Calculated properties

Crystal	Symmetry	System	Functional	Remark	EA [eV]	lab value
ScBi2SbTe6	Pm, #6	freestanding sheet, 2-layer stack	HSE06+D3	doubtful	4.69	-
hexagonal boron nitride	-	freestanding sheet, 2-layer stack	r²SCAN	-	1.01	BN (cubic, F-43m): electron affinity -0.3 eV
(100) sodium tetraiodoaluminate surface	I-4, #82	10.7 Å thick film	r2SCAN+rVV10	-	2.37	-
(11-20) BiSF surface	P63mc, #186	8.1 Å thick film	HSE06	-	3.27	-
(100) Cd2SnGeAs4 surface	I-4, #82	6.0 Å thick film	HSE06	-	3.66	-
potassium sodium vanadium selenide (KNa2VSe4)	I-42m, #121	(100) surface, 3.7 Å thick film	PBEsol	-	4.07	-
Sb2SeTe2	C2/m, #12	freestanding sheet, 1-layer-thick film	r2SCAN+D3(BJ)	-	4.35	-
silver tin selenide (Ag2Sn3Se8)	C2/m, #12	(110) surface, 13.0 Å thick film	HISS	-	4.49	-
(100) AlB2PAs2 surface	Imm2, #44	8.8 Å thick film	PBEsol	-	4.83	-
(010) Ba2TiS3Se surface	Immm, #71	12.2 Å thick film	HSE06	-	4.06	-
(11-20) 2H-barium nickelate surface	P63/mmc, #194	11.2 Å thick film	r2SCAN+rVV10	-	4.02	-
radium cadmium antimonide (RaCd2Sb2)	P-3m1, #164	(10-11) surface, 11.1 Å thick film	HSE06	-	2.87	-
(100) distrontium cerate surface	Pbam, #55	12.1 Å thick film	HSE06	-	2.54	-
(110) fluorite-type radium fluoride surface	-	9.0 Å thick film	r²SCAN	-	0.57	-
KIn2ClBr2	I4/mmm	(110) surface, 9.6 Å film	PBEsol	-	2.68	-
rubidium potassium silver antimonide (Rb3K2AgSb2)	R-3m, #166	(11-20) surface, 9.1 Å thick film	r²SCAN	-	2.41	-
CsAuTeSe2	C2/c	(001) surface, 10.9 Å film	PBEsol	-	3.58	-
lanthanum ruthenium aluminum oxide (La2RuAlO6)	R-3, #148	(11-20) surface, 5.5 Å thick film	PBEsol	-	3.93	-
(11-20) ScSH surface	P-6m2, #187	8.7 Å thick film	PBEsol	-	3.59	-
Cd2HgS3	Cmc21	(010) surface, 3.6 Å film	vdW-DF2	-	4.04	-
(11-20) SrGeF surface	R-3m, #166	4.1 Å thick film	PBEsol	-	2.75	-
tungsten tin sulfide (W4SnS10)	Cm, #8	freestanding sheet, 1-layer-thick film	HSE06+D3(BJ)	-	5.53	-
terbium silver telluride (TbAgTe2)	P-421m, #113	(100) surface, 3.5 Å thick film	HSE06	not the ground state	3.93	-
tantalum titanium oxide (TaTi2O6)	P42/mnm, #136	(001) surface, 4.5 Å thick film	r2SCAN+D3(BJ)-ATM	-	3.17	-